1. TaWMo2 (space group Cmm2, no. 35), Ti dopant on a Ta site (TiTa), 25% Ti substitution: r2SCAN density of states within about 0.4 eV of the Fermi energy 0.551 states/eV per atom
2. MnZn (space group Pm-3m), neutral Mn vacancy, 32-atom cell: PBEsol density of states within about 0.4 eV of the Fermi energy 0.618 states/eV per atom, spin polarization near EF -40.35 %, total spin moment per cell 42.06 μB, maximum spin magnetic moment on a single atom 2.923 μB
3. CeMg2Si2-type BaPd2As2, Sb dopant on an As site (SbAs), 8.33% Sb substitution: PBEsol density of states within about 0.4 eV of the Fermi energy 0.508 states/eV per atom
4. Ti2GaC MAX phase, neutral vacant Ga site (VGa), 32-atom supercell: PBEsol density of states within about 0.4 eV of the Fermi energy 0.473 states/eV per atom
5. InAs (space group I-4m2): r²SCAN+SOC density of states within about 0.4 eV of the Fermi energy 0.384 states/eV per atom
6. LuH2 (space group I4/mmm), Y substituting for Lu, under -2% of biaxial strain in the (001) plane, 1 in 8: WC density of states within about 0.4 eV of the Fermi energy 0.195 states/eV per atom
7. Fe3Co2Pt (space group P2/m, no. 10): PBE density of states within about 0.4 eV of the Fermi energy 0.840 states/eV per atom, spin polarization near EF -59.83 %, maximum spin magnetic moment on a single atom 2.869 μB
8. LiBi (space group P4/mmm), Zn substituting for Li, 12.5% Zn: LAK (remark: doubtful: differences from other cells or methods may come from unequal k-meshes, smearings or other settings) density of states within about 0.4 eV of the Fermi energy 0.328 states/eV per atom
9. ordered W0.125Mo0.875N (space group P-6m2, no. 187): LDA density of states within about 0.4 eV of the Fermi energy 0.396 states/eV per atom
10. NbRu3O8 (space group Cmmm, no. 65): PBE density of states within about 0.4 eV of the Fermi energy 0.545 states/eV per atom
11. Ni6InAs (space group P4/mmm, no. 123): WC density of states within about 0.4 eV of the Fermi energy 0.784 states/eV per atom
12. Si2CGe (space group Pmc21, no. 26), neutral Ge antisite on the Si site (GeSi) (site 1 of 2), 32-atom supercell: PBE density of states within about 0.4 eV of the Fermi energy 0.104 states/eV per atom